Formula  Symmetry  System  Functional  Remark  Result
trigonal ordered Si0.5Ge0.5  P-3m1, no. 164  +4.5% biaxial strain in the (0001) plane  LAK  -  volume per atom 24.0 Å3/atom
tetragonal AgGaSeTe  P4mm, no. 99  on the lattice of InGaSeTe  DFT-r2SCAN  doubtful  electronic DOS in a window of about ±0.2 eV centered on the Fermi energy 0.482 states/eV per atom
GeSe  -  two-dimensional structure, +1% biaxial strain in its plane  HSE06@PBE  -  electron affinity χ 3.23 eV
layered LiCoO2  -  -  GW (G0W0 from PBEsol)  -  calculated band gap 1.85 eV